Simulation summary

Compound	Symmetry	System	experimental value	Theory	Remark	EA [eV]
w-boron nitride	No. 186	(11-20) slab, film thickness 12.8 Å	BN (cubic, F-43m): electron affinity -0.3 eV	HSEsol	-	2.22
InBP2	R3m	(11-20) surface, 3.6 Å film	-	r2SCAN+rVV10	-	4.12
ordered Cd0.75Zn0.25O	No. 12	(010) slab, film thickness 6.6 Å	-	GGA-PBE	-	4.95
dibarium silicide	No. 225	(111) slab, film thickness 13.9 Å	-	GGA-PBEsol	-	1.82
GaAlS3	C2/m	(001) surface, 13.8 Å film	-	HSE06@PBE	-	4.83
MgCd2ZnS4	P3m1	(11-20) surface, 8.0 Å film	-	GGA-PBEsol	-	3.92
ordered In0.5Ga0.5Te	-	two-dimensional (2D) nanosheet	-	GGA-PBE	doubtful	3.58
PbGeSSe	No. 31	(110) slab, film thickness 7.6 Å	-	MS2	-	3.57
wurtzite AlN	P63mc	(10-10) surface, 5.4 Å film	AlN (P63mc): electron affinity 1.9 eV	PBE+D3(BJ)	-	3.12
CaCd2Sb2	No. 164	(10-11) slab, film thickness 14.2 Å	-	GGA-PBEsol	-	3.96
Sn2S3Se	Cm	sheet, 1 layer	-	PBE+D3(BJ)	doubtful	5.14
yttrium fluoride	No. 62	(010) slab, film thickness 3.5 Å	-	GGA-PBE	-	2.32
B2NP	No. 156	(11-20) slab, film thickness 4.3 Å	-	DFT-LDA	-	5.54
1T-Sc2CCl2	P-3m1	sheet, 3 layers	-	DFT-LDA	-	5.48
BiAlS3	P3m1	sheet, 2 layers	-	HSEsol	doubtful	3.41
HgCdSTe	No. 160	(11-20) slab, film thickness 4.4 Å	-	r²SCAN	-	3.62